DFT results

compound & symmetry & case & functional & remark & ionization energy [eV] \\
\hline
monoclinic Bi1 Ga1 Se3(001) surface & P21/m, no. 11 & 20.0 Å thick layer & PBEsol & - & 4.4 \\
monoclinic Cu1 Hg1 O2(010) surface & C2/m, no. 12 & 4.5 Å thick layer & PBEsol & - & 5.2 \\
BiTaO4 & Cm & (010) surface, 7.9 Å film & r2SCAN & - & 6.8 \\
orthorhombic Mg1 O4 Zn3(110) surface & Cmcm, no. 63 & 11.0 Å thick layer & HSE12s & - & 6.7 \\
HfZrTiS6 & - & Cl substituting for S (next to 2 Hf and 1 Zr) in a sheet, 5.56% Cl & HSE06 & doubtful: the k-mesh, or the interpolation on it, may be too coarse & 6.6 \\
monoclinic F3 In1 Mn1(100) surface & C2/m, no. 12 & 10.8 Å thick layer & HSE06 & not the ground state & 5.9 \\
monoclinic As5 Ga2 In3(100) surface & C2, no. 5 & 14.0 Å thick layer & PBEsol & - & 4.6 \\
ZnP2 & Pna21 & (100) surface, 18.4 Å film & MS-PBEl & - & 5.0 \\
SrCaZn2Si2 & P-3m1 & (11-20) surface, 4.2 Å film & PBEsol & - & 2.5 \\
Cd1 Na1 O2 Rb1 & - & film with its surfaces parallel to the (001) planes, around 7 Å in thickness, indices relative to the ordered structure's axes, outermost Rb exchanged for Cs & HISS & - & 4.6 \\
F6 K2 Na1 Sc1 & - & film with its surfaces parallel to the (100) planes, ~12 Å thick, outermost F replaced by Cl & HISS & - & 9.0 \\
In3SeF7 & P3m1 & sheet, 1 layer & LDA & doubtful & 7.8 \\
NaSrBi & P-62m & (10-10) surface, 21.6 Å film & sX-LDA & - & 3.2 \\
rhombohedral Ge3 Se3 Sn1 Te1(11-20) surface & R3m, no. 160 & 10.1 Å thick layer & HSE06 & - & 5.0 \\
trigonal Li1 Na1 Te2 Zn1(11-20) surface & P3m1, no. 156 & 13.3 Å thick layer & LDA & - & 5.1 \\
Fr2HgF2Cl2 & I4/mmm & (100) surface, 9.9 Å film & r2SCAN & - & 5.7 \\
orthorhombic Al3 As1 B1 P3(010) surface & Pmm2, no. 25 & 9.3 Å thick layer & LDA & - & 5.2 \\
Ba2MgF6 & - & (100) film, about 8 Å thick (on the ordered crystal's own axes), with Cl for the outermost F & HISS & - & 8.6 \\
monoclinic rubidium trichlorostannate(100) surface & P21/m, no. 11 & 10.9 Å thick layer & OFR2 & - & 5.9 \\
monoclinic Rh1 Sb1 Se4 & C2/m, no. 12 & atomically thin sheet, number of layers: 3 & LDA & - & 5.7 \\
orthorhombic Au1 Co1 Na2 O4(010) surface & Amm2, no. 38 & 9.0 Å thick layer & HISS & not the ground state & 6.2 \\
tetragonal Al1 Bi2 Ga1(110) surface & I-42d, no. 122 & 6.7 Å thick layer & HSE06 & - & 4.5 \\
Ge2 O3 & - & atomically thin sheet & r2SCAN & - & 6.3 \\
orthorhombic Al2 S1 Se2(010) surface & Imm2, no. 44 & 11.3 Å thick layer & HISS & - & 7.5 \\